crystal & space group & case & functional & remark & result \\
\hline
hexagonal LiIBr2 & P6_3/mmc, No. 194 & +2% uniaxial strain along [1-100], other dimensions held & r2SCAN & - & energy relative to the unstrained structure 0.821 meV atom⁻¹; uniaxial stress (+ tensile, − compressive) 0.404 GPa \\
InGaAlN$_{3}$ & P3m1, No. 156 & +2% uniaxial strain along [0001] & r2SCAN & - & energy relative to the unstrained structure 5.128 meV atom⁻¹; uniaxial stress (+ tensile, − compressive) 6.814 GPa \\
Mg3CdTeS3 & R3m & +0.5% uniaxial strain along [11-20] & SCAN+rVV10 & - & energy relative to the unstrained structure 0.693 meV atom⁻¹; uniaxial stress (+ tensile, − compressive) 0.116 GPa \\
FeCo2Sb & I4/mmm & -1.5% biaxial strain in the (001) plane & CHGNet 0.3.0 (machine-learned potential) & - & energy relative to the unstrained structure 0.838 meV atom⁻¹; mean in-plane stress (negative in compression) -0.399 GPa \\
InAl$_{3}$As$_{2}$Sb$_{2}$ & R3m, No. 160 & +1.5% biaxial strain in the (0001) plane & LDA & - & energy relative to the unstrained structure 4.746 meV atom⁻¹; mean in-plane stress (negative in compression) 1.860 GPa \\
TaVPt6 & Cmmm & +0.8% biaxial strain in the (001) plane & PET-OMat-S (machine-learned potential) & - & energy relative to the unstrained structure 2.703 meV atom⁻¹; mean in-plane stress (negative in compression) 3.460 GPa \\
magnesium metasilicate (MgSiO$_{3}$) & C2/m, No. 12 & +0.8% biaxial strain in the (001) plane & rigid-ion Morse (force field) & - & energy relative to the unstrained structure 1.216 meV atom⁻¹; mean in-plane stress (negative in compression) 2.361 GPa \\
SrBiBS$_{4}$ & C2/m, No. 12 & -1.2% biaxial strain in the (100) plane & MACE-MPA-0 (machine-learned potential) & - & energy relative to the unstrained structure 1.458 meV atom⁻¹; mean in-plane stress (negative in compression) -0.831 GPa \\
AlZn3 & R-3m & -1.5% biaxial strain in the (0001) plane & r²SCAN-L & doubtful: the k-mesh, or the interpolation on it, may be too coarse & energy relative to the unstrained structure 1.247 meV atom⁻¹; mean in-plane stress (negative in compression) -0.164 GPa \\
HfV$_{2}$Rh$_{9}$ & P$\bar{3}$m1, No. 164 & +0.8% biaxial strain in the (0001) plane & MACE-MPA-0 (machine-learned potential) & - & energy relative to the unstrained structure 2.821 meV atom⁻¹; mean in-plane stress (negative in compression) 3.837 GPa \\
LaInF6 & Fm-3m & +2% biaxial strain in the (001) plane & PBEsol & - & energy relative to the unstrained structure 10.03 meV atom⁻¹; mean in-plane stress (negative in compression) 3.602 GPa \\
In$_{3}$Al$_{2}$P$_{3}$As$_{2}$ & Imm2, No. 44 & -1% biaxial strain in the (001) plane & PET-MAD-S 1.6 (machine-learned potential) & - & energy relative to the unstrained structure 1.480 meV atom⁻¹; mean in-plane stress (negative in compression) -0.976 GPa \\